DFT results

r2SCAN run on one fluorine atom introduced into the amorphous Ta50C25N25 structure, in one cell, at the highest saddle of the easiest endless path, with nearby atoms Ta 2.10, Ta 2.19, Ta 2.24, C 2.36, Ta 2.40, Ta 2.57 Å away, without zero-point energy (remark: not checked against measurements; the glass itself settled at a site, which makes this unsure; a most stable site has a host atom moved to another place, and a lower one may have been missed; for H in metallic glasses such barriers are mostly above the measured ones; a learned potential made the glass) finished: diffusion energy barrier = 2.60 eV
RPBE on rescaled PBEsol geometries run on one oxygen atom introduced into the amorphous VN structure, begun with parallel moments, in one cell, at the highest saddle of the easiest endless path, with nearby atoms V 1.93, V 1.98, V 2.00 Å away, without zero-point energy (remark: not checked against measurements; the magnetic state may change with the impurity at a site; the glass itself settled at a site, which makes this unsure; a most stable site has a host atom moved to another place, and a lower one may have been missed; for H in metallic glasses such barriers are mostly above the measured ones; a learned potential made the glass) finished: diffusion energy barrier = 2.08 eV